[LAK ΔSCF on r²SCAN geometries] amorphous In-Zn-O with In:Zn = 2:1, O atom (of a hydroxyl; neighbours Zn at 2.08 Å (which has 5 O), In at 2.17 Å (6 O), In at 2.32 Å (6 O); H at 0.981 Å; 0.98 Å from the defect) at interstitial H (charge -1; as a hydroxyl; nearest metals In at 2.2 Å, In at 2.5 Å, Zn at 2.5 Å, In at 2.9 Å and Zn at 3.2 Å) (remark: a learned potential made the glass; it may ionize in a larger cell; metals trap two of the electrons, and in HSE06 such forms are almost never as stable as charge +1; without the cell's charged background, about 0.2 eV higher per unit of positive charge): core-level O 1s binding-energy shift (relative to its element's mean in the defect-free film) = 1.21 eV
[PBEsol ΔSCF on HSE06 geometries] amorphous InGa3Zn2O8 capped with amorphous Al2O3, O atom (bonded to 2 Ga at 1.84 to 1.93 Å and 1 In at 2.16 Å; 1.5 Å from the defect's centre; 6.6 Å into the amorphous InGa3Zn2O8 from the interface) at an O vacancy (charge +2; 6.5 Å into the amorphous InGa3Zn2O8 from the interface) in a stack (remark: atoms' shifts narrowly missed their lab check; one small model of the interface; includes a wider rearrangement of the stack; atoms move off their sites): core-level O 1s binding-energy shift (relative to the mean line inside the amorphous InGa3Zn2O8 without the defect) = 0.89 eV, initial-state part of the O 1s shift (relative to the mean line inside the amorphous InGa3Zn2O8 without the defect) = 0.94 eV, final-state (screening) part of the O 1s shift (relative to the mean line inside the amorphous InGa3Zn2O8 without the defect) = -0.05 eV
[r²SCAN ΔSCF] amorphous In-Zn-O with In:Zn = 1:3, O atom (neighbours Zn at 2.01 Å (which has 4 O), Zn at 2.02 Å (4 O), In at 2.17 Å (5 O), In at 2.36 Å (5 O); 2.58 Å from the defect) at an O vacancy (charge +2; the missing O was bonded to 2 In and 2 Zn; nearest metals In at 2.4 Å, In at 2.5 Å, Zn at 2.5 Å, Zn at 2.9 Å and Zn at 2.9 Å) (remark: not checked against measurements; a learned potential made the glass; without the cell's charged background, about 0.2 eV higher per unit of positive charge): core-level O 1s binding-energy shift (relative to its element's mean in the defect-free film) = 0.54 eV
[r²SCAN ΔSCF] monoclinic O2Zr in P2_1/c, complex formed by a substitutional Hf impurity at the Zr site and a substitutional Ta impurity at the Zr site (HfZr–TaZr), charge +1, atom: O with 1 Ta at 2.07 Å, 2 Zr at 2.18 to 2.32 Å and 1 Hf at 2.29 Å, 2.1 Å from the defect (remark: such values missed their lab check): core-level O 1s binding-energy shift (relative to the same site in the perfect crystal) = 0.43 eV, core-level O 1s binding-energy shift (relative to the mean over O's sites in the perfect crystal) = 0.66 eV, initial-state part of the O 1s shift (relative to the same site in the perfect crystal) = 0.44 eV, final-state (screening) part of the O 1s shift (relative to the same site in the perfect crystal) = -0.01 eV
[r²SCAN ΔSCF on r²SCAN+rVV10 geometries] La2O3(0001) (hexagonal, hydroxylated, 10.0 OH/nm²), surface O atom (bonded to H and 2 La, and to Al of the adsorbate; 0.2 Å above the adsorbate-free surface's top heavy atom) beside the adsorbed product of the step O-AlMeCl* + H2O → O-AlCl(OH)* + CH4 (earlier: AlMe2Cl monomer binds at O-H and loses Me as CH4), coverage 0.83 per nm² (remark: its lab check passed, but had no case like this; one of several forms of this termination; the surface is metastable, as it has a lower form; the substrate's O line converged slowly; the product may have lower forms; a little less sure, as it converged slowly): core-level O 1s binding-energy shift (relative to the substrate's own line) = 3.66 eV, final-state (screening) part of the O 1s shift (relative to the substrate's own line) = 1.74 eV
[HSE06 ΔSCF on HSE06+D3(BJ) geometries] monolayer MoS2 capped with amorphous SiO2, O atom (bonded to 3 Si at 1.76 to 1.80 Å; 4.4 Å from the defect's centre; 5.5 Å into the amorphous SiO2 from the interface) at an O vacancy (charge +2; 1.8 Å into the amorphous SiO2 from the interface) in a stack (remark: atoms' shifts narrowly missed their lab check; one small model of the interface; includes a wider rearrangement of the stack): core-level O 1s binding-energy shift (relative to the mean line inside the amorphous SiO2 without the defect) = 3.46 eV
[r²SCAN ΔSCF on HSE06 geometries] amorphous SiO2 capped with amorphous Al2O3, O atom (bonded to 3 Al at 1.77 to 1.82 Å; 2.2 Å from the defect's centre; 2.8 Å into the amorphous Al2O3 from the interface) at an O vacancy (charge 0; 2.6 Å into the amorphous Al2O3 from the interface) in a stack (remark: atoms' shifts narrowly missed their lab check; one small model of the interface): core-level O 1s binding-energy shift (relative to the same atom without the defect) = 0.03 eV
[HSE06 ΔSCF] amorphous ZrO2 on amorphous SiO2, O atom (bonded to 1 Si at 1.64 Å and 2 Zr at 2.08 to 2.75 Å; 3.5 Å from the defect's centre; 0.9 Å into the amorphous SiO2 from the interface) at interstitial H (charge +1; 2.0 Å into the amorphous SiO2 from the interface) in a stack (remark: atoms' shifts narrowly missed their lab check; one small model of the interface): core-level O 1s binding-energy shift (relative to the same atom without the defect) = 0.24 eV
[HSE06 ΔSCF] amorphous InGaZn4O7 capped with amorphous Al2O3, added O atom (bonded to 3 In at 2.06 to 2.13 Å; 2.2 Å into the amorphous InGaZn4O7 from the interface) at interstitial O (charge -2; 2.2 Å into the amorphous InGaZn4O7 from the interface) in a stack (remark: atoms' shifts narrowly missed their lab check; one small model of the interface; includes a wider rearrangement of the stack): core-level O 1s binding-energy shift (relative to the mean line inside the amorphous InGaZn4O7 without the defect) = -1.12 eV
[PBEsol ΔSCF on r²SCAN geometries] m-HfO2(010) with TiN(001) top and bottom electrodes and 3.7 additional O atoms per nm², O atom (bonded to 3 Hf at 2.01 to 2.16 Å; 2.7 Å from the defect's centre; 4.1 Å into the monoclinic HfO2(010) from the electrode's outer plane) at H on O's site (2.0 Å into the monoclinic HfO2(010) from the electrode's outer plane) in a stack (remark: atoms' shifts narrowly missed their lab check; one small model of the interface): core-level O 1s binding-energy shift (relative to the same atom without the defect) = 0.13 eV, initial-state part of the O 1s shift (relative to the same atom without the defect) = 0.16 eV, final-state (screening) part of the O 1s shift (relative to the same atom without the defect) = -0.03 eV
[HSE06 ΔSCF on r²SCAN geometries] amorphous In-Ga-Zn oxide (In:Ga:Zn = 3:1:1), O atom (neighbours Ga at 1.89 Å (which has 4 O), Zn at 2.08 Å (4 O), In at 2.15 Å (5 O), In at 2.18 Å (6 O); 2.64 Å from the defect) at an O vacancy holding one H (charge +1; as H on metal; the missing O was bonded to 2 In and 2 Zn; nearest metals Zn at 1.7 Å, Zn at 1.8 Å, In at 2.5 Å, In at 2.7 Å and Zn at 3.6 Å) (remark: not checked against measurements; a learned potential made the glass; without the cell's charged background, about 0.2 eV higher per unit of positive charge): core-level O 1s binding-energy shift (relative to its element's mean in the defect-free film) = 0.68 eV
[HSE06 ΔSCF] SiO2/Si0.75Ge0.25(001) strained to Si, O atom (bonded to 2 Si at 1.65 Å with an angle of 125°; 2.5 Å from the defect's centre; 1.4 Å into the Si0.75Ge0.25 from the interface) at interstitial H (charge 0; spin moment 1 μB; 0.6 Å into the amorphous SiO2 from the interface) in a stack (remark: atoms' shifts narrowly missed their lab check; one small model of the interface; the alloy is an ordered stand-in; the mean of any spin-split line; includes a wider rearrangement of the stack; includes this model's interface dipole): core-level O 1s binding-energy shift (relative to the mean line inside the amorphous SiO2 without the defect) = -1.32 eV
[PBEsol ΔSCF on HSE06 geometries] amorphous Al2O3 capped with amorphous HfO2, O atom (bonded to 2 Al at 1.74 to 1.76 Å with an angle of 112°; 3.4 Å from the defect's centre; 4.8 Å into the amorphous Al2O3 from the other interface) at an O vacancy (charge 0; 5.1 Å into the amorphous Al2O3 from the interface) in a stack (remark: atoms' shifts narrowly missed their lab check; one small model of the interface): core-level O 1s binding-energy shift (relative to the mean line inside the amorphous Al2O3 without the defect) = -0.47 eV, initial-state part of the O 1s shift (relative to the mean line inside the amorphous Al2O3 without the defect) = -0.34 eV, final-state (screening) part of the O 1s shift (relative to the mean line inside the amorphous Al2O3 without the defect) = -0.13 eV
[PBEsol ΔSCF on HSE06 geometries] o-Hf0.5Zr0.5O2(100) on a-SiO2, O atom (bonded to 1 Si at 1.62 Å and 1 Hf at 2.11 Å with an angle of 100°; 4.8 Å from the defect's centre; 0.8 Å into the amorphous SiO2 from the interface) at an O vacancy with 2 La in place of Hf and Zr beside it (charge -2; 0.8 Å into the orthorhombic Hf0.5Zr0.5O2 from the interface) in a stack (remark: atoms' shifts narrowly missed their lab check; one small model of the interface; the alloy is an ordered stand-in): core-level O 1s binding-energy shift (relative to the same atom without the defect) = 0.04 eV, initial-state part of the O 1s shift (relative to the same atom without the defect) = 0.20 eV, final-state (screening) part of the O 1s shift (relative to the same atom without the defect) = -0.16 eV
[HSE06 ΔSCF on r²SCAN geometries] amorphous indium gallium zinc oxide with an atomic ratio of In:Ga:Zn = 5:1:3, hydroxyl's O at interstitial H (charge -1; with two electrons trapped on metals) (remark: a learned potential made the glass; without the cell's charged background, about 0.2 eV higher per unit of positive charge; most sites may ionize in a larger cell; some sites aren't minima in HSE06; most sites include a lasting rearrangement of the glass; most sites are probably less stable than at charge +1): core-level O 1s binding-energy shift (relative to its element's mean in the defect-free film, mean over 26 sites) = 1.12 eV, core-level O 1s binding-energy shift (relative to its element's mean in the defect-free film, lowest of 26 sites) = 0.21 eV, core-level O 1s binding-energy shift (relative to its element's mean in the defect-free film, highest of 26 sites) = 2.07 eV, core-level O 1s binding-energy shift (relative to its element's mean in the defect-free film, mean over the 10 sites where it's bonded to 2 In and 1 Zn) = 1.05 eV, core-level O 1s binding-energy shift (relative to its element's mean in the defect-free film, mean over the 4 sites where it's bonded to 3 In) = 1.04 eV
[r²SCAN ΔSCF] amorphous In-Ga-O with In:Ga = 2:1, O atom (neighbours Ga at 1.80 Å (which has 4 O), In at 2.15 Å (6 O), In at 2.16 Å (6 O); 3.25 Å from the defect) at an O vacancy holding two H (charge 0; as two H on metals; the missing O was bonded to 2 In and 2 Ga; nearest metals Ga at 2.0 Å, Ga at 2.0 Å, In at 2.6 Å, In at 2.6 Å and Ga at 3.5 Å) (remark: not checked against measurements; a learned potential made the glass): core-level O 1s binding-energy shift (relative to its element's mean in the defect-free film) = 0.08 eV
[r²SCAN ΔSCF] amorphous In-Ga-O with In:Ga = 1:5, O atom (neighbours Ga at 1.83 Å (which has 4 O), Ga at 1.84 Å (5 O), Ga at 2.02 Å (5 O)), defect-free, quenched sample 4 (remark: not checked against measurements; a learned potential made the glass): core-level O 1s binding-energy shift (relative to its element's mean in the defect-free film) = -0.01 eV
[LAK ΔSCF on r²SCAN geometries] Ga2O3 in the amorphous phase, O atom (neighbours Ga at 1.85 Å (which has 4 O), Ga at 1.85 Å (5 O), Ga at 2.06 Å (4 O); 2.12 Å from the defect) at an O vacancy holding two H (charge 0; as two H on metals; the missing O was bonded to 3 Ga; nearest metals Ga at 1.6 Å, Ga at 2.0 Å, Ga at 2.1 Å, Ga at 3.0 Å and Ga at 3.6 Å) (remark: not checked against measurements; a learned potential made the glass): core-level O 1s binding-energy shift (relative to its element's mean in the defect-free film) = -0.23 eV
[PBEsol ΔSCF on HSE06 geometries] amorphous InGa3Zn2O8 capped with amorphous HfO2, O atom (bonded to 1 Ga at 1.90 Å, 1 Zn at 1.99 Å and 1 Hf at 2.03 Å; 3.1 Å from the defect's centre; 0.2 Å into the amorphous InGa3Zn2O8 from the interface) at a Ga vacancy with added 3 H (charge 0; 2.5 Å into the amorphous InGa3Zn2O8 from the interface) in a stack (remark: atoms' shifts narrowly missed their lab check; one small model of the interface): core-level O 1s binding-energy shift (relative to the mean line inside the amorphous InGa3Zn2O8 without the defect) = -0.62 eV, initial-state part of the O 1s shift (relative to the mean line inside the amorphous InGa3Zn2O8 without the defect) = -0.64 eV, final-state (screening) part of the O 1s shift (relative to the mean line inside the amorphous InGa3Zn2O8 without the defect) = 0.02 eV
[HSE06 ΔSCF on r²SCAN+rVV10 geometries] α-cristobalite SiO2(101) slab with single (Q3) silanols at a coverage of 4.9 nm⁻², O atom (in C12H21O5Ti; bonded to 2 O) of the adsorbed product of the step O-Ti(C5Me5)(OMe)2* + O3 → O-Ti(OMe)2(C5Me5O3)* (earlier: Ti(C5Me5)(OMe)3 binds at O-H and loses OMe as MeOH), coverage 0.61 per nm² (remark: not checked against measurements; the product may have lower forms; less sure, as electrons probably drifted into a level that the hole pulls down): core-level O 1s binding-energy shift (relative to O bonded to 2 O in gaseous O3) = -7.19 eV
[PBEsol ΔSCF on HSE06 geometries] HfO2/Si(001) stack, O atom (bonded to 1 Si at 1.64 Å and 1 Hf at 2.02 Å with an angle of 140°; 4.0 Å from the defect's centre; 0.8 Å into the amorphous HfO2 from the interface) at a Si dangling bond (backed by three Si) with N in place of the Si (charge 0; 1.2 Å into the Si from the interface) in a stack (remark: atoms' shifts narrowly missed their lab check; one small model of the interface): core-level O 1s binding-energy shift (relative to the mean line inside the amorphous HfO2 without the defect) = 0.25 eV, initial-state part of the O 1s shift (relative to the mean line inside the amorphous HfO2 without the defect) = 0.31 eV, final-state (screening) part of the O 1s shift (relative to the mean line inside the amorphous HfO2 without the defect) = -0.06 eV
[PBEsol ΔSCF on r²SCAN+rVV10 geometries] clean (0001) surface of cobalt, O atom (in CH2O; bonded to C, and to 3 Co of the surface) of the adsorbed product of the step OMe* → H2C=O* + H* (earlier: OMe is adsorbed alone), coverage 1.19 per nm² (remark: not checked against measurements; the product may have lower forms): core-level O 1s binding-energy shift (relative to O bonded to H and C in gaseous MeOH, after adding the adsorbate-free surface's work function) = -2.53 eV
[HSE06 ΔSCF] amorphous InGaZn4O7 capped with amorphous HfO2, O atom (bonded to 2 Zn at 1.97 to 2.04 Å and 1 In at 2.05 Å; 2.8 Å from the defect's centre; 5.5 Å into the amorphous InGaZn4O7 from the interface) at an O vacancy (charge +2; 5.5 Å into the amorphous InGaZn4O7 from the interface) in a stack (remark: atoms' shifts narrowly missed their lab check; one small model of the interface; includes a wider rearrangement of the stack): core-level O 1s binding-energy shift (relative to the mean line inside the amorphous InGaZn4O7 without the defect) = 0.31 eV
[LAK ΔSCF on r²SCAN geometries] underdense amorphous InGaZnO4 of density 4.75 g/cm³, hydroxyl's O at interstitial H (charge +1) (remark: a learned potential made the glass; without the cell's charged background, about 0.2 eV higher per unit of positive charge; some sites aren't minima in HSE06; some sites include a lasting rearrangement of the glass): core-level O 1s binding-energy shift (relative to its element's mean in the defect-free film, mean over the 4 sites where it's bonded to 1 In, 1 Ga and 1 Zn) = 1.97 eV